Simulation summary

We ran PBE on Pd4GeSi (P-6m2) and found that its N(E) within ~0.2 eV of E_F is 0.479 states/eV per atom. When InGaS3 (C2/m) (-0.5% biaxial strain in the (001) plane) is calculated with r2SCAN, the lattice parameter a is 16.38 Å, the unit-cell parameter b is 3.755 Å, the c is 7.206 Å, the density ρ is 4.299 g cm⁻³, the mean nearest-neighbor separation is 2.336 Å and the minimum first-shell coordination distance d_min of In is 2.548 Å. We ran HSE06@PBE on a sheet of GeSSe (on the lattice of SnSSe) and found that its computed E_g (direct) is 1.335 eV. We ran PBEsol on MoSn2 (P6_222) (on the lattice of MoPb2) (remark: doubtful: the gap is so narrow that the bands may be crossed or inverted) and found that its computed bandgap energy is 0.08 eV.